Calculated properties

Q: What does PET-OMAD-S (machine-learned potential) give for LaAuTiO4 (P4/nmm, no. 129) (under 9 GPa pressure)?
A: The volume is 12.4 Å³ per atom.